DFT results

Task: estimate the PBE0-D3(BJ)/SMD//B3LYP-D4 result for Si–O bond scission in Si(CH3)2(OH)–OSi(OH)3 (low-k SiCOH cluster model) by HF together with H3O⁺ in water (3 further explicit waters, etchant at 1 mol/L, its parts already together, direct path with no adduct) (remark: this method missed its lab check; the change with temperature is unreliable; a lower path may exist).
Answer: log10 of the Eyring rate per bond in s⁻¹ (80 °C, 1 mol/L of preassociated etchant) -0.6

Q: What does LAK with a full core hole on r²SCAN geometries give for an O atom (of a hydroxyl; neighbours Zn at 2.25 Å (which has 5 O), In at 2.33 Å (6 O), In at 2.48 Å (5 O); H at 0.969 Å; 0.97 Å from the defect) at interstitial H (charge +1; as a hydroxyl; nearest metals Zn at 2.6 Å, In at 2.8 Å, Zn at 2.8 Å, In at 2.9 Å and Ga at 3.0 Å) in a-InGaZnO (In:Ga:Zn = 5:1:3) (1 eV broadening, energy scale calibrated to ZnO's measured peak) (remark: not checked against measurements; a learned potential made the glass; includes a lasting rearrangement of the glass)?
A: The peak cross-section of the O K-edge absorption (1st of 3 peaks) is 1.42 Mb, the peak cross-section of the O K-edge absorption (2nd of 3 peaks) is 0.73 Mb and the peak cross-section of the O K-edge absorption (3rd of 3 peaks) is 0.43 Mb.

Task: estimate the r²SCAN+rVV10 result for the TiN(100) surface carrying 8.4 adsorbed hydrogen atoms per nm², with no adsorbates beforehand (0.71 nm² cell) (remark: a rebuilt layer, which a real surface needn't reach).
Answer: mean Bader charge before the modification (lifted surface N bonded to 3 H of the added atoms) -1.78 e, mean Bader charge after the modification (lifted surface N bonded to 3 H of the added atoms) -1.21 e, mean length of the intact back bonds to Ti before the modification (lifted surface N bonded to 3 H of the added atoms) 2.115 Å and mean length of the intact back bonds to Ti after the modification (lifted surface N bonded to 3 H of the added atoms) 2.208 Å

Task: estimate the LC-ωPBE-D3(BJ)/SMD//B3LYP-D4 result for the aqueous cleavage of the Si-O bond of Si(OH)-O at a corner of the prism Si6O9, on the edge between its two triangles, whose other corners bear H (a cluster model of SiO2) by acid hydrolysis with H3O⁺ (3 further explicit waters, etchant at 1 mol/L, associative path) (remark: this method missed its lab check; probably too high, as the hydronium must stay beside the bond).
Answer: Gibbs energy barrier at 25 °C (largest rise from the reactants or any minimum reached first) 98.7 kJ/mol and log10 of the Eyring rate per bond in s⁻¹ (25 °C, 1 mol/L of etchant) -4.5

Q: What does RPBE give for NiAl [Pm-3m, No. 221] (in tension along [110], other stresses relaxed) (remark: not checked against measurements; in r2SCAN an instability sets in before the peak)?
A: The engineering tensile strain at the peak stress is 20 %.

Q: What does ωB97M-V//ωB97X-D3(BJ) give for the gas-phase ion-pair formation e⁻ + GaFI2 → GaFI⁺ + I⁻ + e⁻ (remark: not checked against measurements)?
A: The thermochemical threshold energy at 0 K is 7.93 eV.

Q: What does LAK with a full core hole on r²SCAN geometries give for an O atom (of a hydroxyl; neighbours Ga at 2.00 Å (which has 4 O), Zn at 2.04 Å (4 O), Zn at 2.10 Å (4 O); H at 0.983 Å; 0.98 Å from the defect) at interstitial H (charge +1; as a hydroxyl; nearest metals Ga at 2.4 Å, Zn at 2.4 Å, Zn at 2.6 Å, Zn at 2.9 Å and Zn at 3.2 Å) in amorphous phase of InGaZnO4 (270 K/ps quench) (remark: such values missed their lab check; a learned potential made the glass)?
A: The shift of the onset of the O K-edge absorption (relative to the same atom without the defect) is 2.69 eV and the shift of the centroid of the O K-edge absorption (relative to the same atom without the defect) is 1.12 eV.

Task: estimate the r²SCAN+rVV10 result for AlMe2Cl adsorbed on GaN(0001), with NH2 on three in four of the top Ga atoms and NH3 on the rest (coverage 0.95 per nm², intact) (remark: not checked against measurements; the slab has an unscreened polarization field).
Answer: adsorption energy (against half a free [AlMe2Cl]2 molecule) -0.68 eV

Q: What does transition-state theory on rev-vdW-DF2//r²SCAN+rVV10 give for the reaction Mo(cht)(CO)3 → Mo(cht)(CO)2* + CO (Mo(cht)(CO)3 = tricarbonyl(cycloheptatriene)molybdenum) at a full inhibitor layer of bis(dimethylamino)dimethylsilane (bound by SiMe2(NMe2)2 + H* → SiC4H12N* + C2H7N; 2.1 per nm²) on a-SiO2 (4.1 OH/nm²) (1.45 nm² cell, gas at 10 Pa) (remark: not checked against measurements; an unconfirmed saddle; one patch of a glass that a learned potential made; other bonds change too; the slab has a lower form; with estimated vibrations)?
A: The log10 of the rate constant of the reaction from the adsorbed state in s⁻¹ (250 °C) is -10.6.

Q: What does r²SCAN+rVV10//rev-vdW-DF2 give for a (211)-oriented Al3Ti surface [I4/mmm, No. 139] (outer planes as cut: Al/Al/Ti/Al at depths of 0.0/0.4/0.8/1.3 Å, axes: 3.8 × 3.8 × 8.6 Å) (remark: not checked against measurements; the surface reconstructs far from this termination)?
A: The work function is 4.44 eV.

Task: estimate the r²SCAN-D4//ωB97X-D3(BJ) result for the gas-phase dissociation BBr3(py) → BBr2(py) + Br (py: pyridine) (remark: not checked against measurements).
Answer: bond dissociation energy at 0 K 2.84 eV

Q: What does HSE06 on r²SCAN+rVV10 geometries give for t-Hf0.5Zr0.5O2:Sr (P42/nmc) with 3.12% Sr on the cation sublattice and 1.56% charge-compensating V_O on the O sublattice (clamped to the polar phase's (111) plane at -1% biaxial strain, in its own lowest orientation, one quasi-random Zr16Hf15SrO63 cell) (remark: not checked against measurements; the tetragonal cell is distorted, and is tetragonal only on average)?
A: The calculated band gap (counting any defect levels) is 5.53 eV.

Task: estimate the ωB97M-V//ωB97X-D3(BJ) result for the ionizing electron–Ni(CO)3(N2) collision in the gas phase that yields the Ni(CO)3 cation, a neutral N2 fragment and 2 free electrons (remark: not checked against measurements; far from the other functionals; the double hybrid and the other functionals disagree).
Answer: thermochemical threshold energy at 0 K 7.75 eV

Q: What does LAK on r²SCAN+rVV10 geometries give for 2H-phase WSe2 (P63/mmc) with 1.56% As-for-Se substitution (dopant concentration 5.0×10²⁰ cm⁻³) (bulk layered crystal, periodic array of neutral dopants, at the undoped r2SCAN+rVV10 lattice, no spin-orbit coupling) (remark: not checked against measurements; the sampled k-points may miss some valleys)?
A: The Fermi level below the valence band edge (undoped host with as many holes in jellium) is 0.265 eV.

Task: estimate the scalar-relativistic MP2 result for an isolated pair of neutral I and Ir atoms (lowest electronic state found, head-on collision, by centre-of-mass energy) (remark: not checked against measurements).
Answer: distance of closest approach (at 300 eV) 1.020 Å, distance of closest approach (at 1000 eV) 0.765 Å and distance of closest approach (at 3000 eV) 0.564 Å

Q: What does r²SCAN-D4//ωB97X-D3(BJ) give for gaseous CHF2CN (name: difluoroacetonitrile)?
A: The adiabatic ionization energy is 12.56 eV.